Computed values

1. Si6GeC5 (space group P31m), +4.5% shear strain between [1-100] and [0001]: HSE06 (remark: without LO-TO splitting) highest-frequency Γ mode without LO–TO splitting 836 cm-1
2. Al₄PdCu₃Zr₄ (space group P2/m): EAM (force field) transverse sound velocity vt of the polycrystalline aggregate 2.324 km s⁻¹, Debye temperature from elastic constants 303.7 K
3. CuAgLaSc (space group F4̄3m): PBEsol density of states within about 0.2 eV of the Fermi energy 0.964 states/eV per atom, c11 92.58 GPa, c12 61.06 GPa, c44 -6.05 GPa, direction-averaged ωp 4.224 eV, direction-averaged ρλ 12.06 10⁻¹⁶ Ω m²
4. Al₅Nb₃As (space group C2): PBEsol bulk modulus K 139 GPa